DFT results

With rev-vdW-DF2, we obtain for the band of the bend of OH bonded to Hf and Si (mixed with the Si-O stretch of OH bonded to Si; bend of OH bonded to Si; the higher in wavenumber of 2 such; 2 modes per cell) at the reacting site before the step Hf-O-H* + ZrCl4 → Hf-O-ZrCl3* + HCl (earlier: HfCl4 binds at O-H and loses Cl as HCl, then H2O replaces the grafted group's Cl with OH, releasing HCl (three times)) on (101)-oriented alpha-cristobalite SiO₂ with 4.9 Q3 Si-OH surface sites per nm² (1.6 nm² per periodic cell) (remark: such values missed their lab check in r2SCAN+rVV10) a harmonic wavenumber (intensity-weighted mean) of 980 cm-1.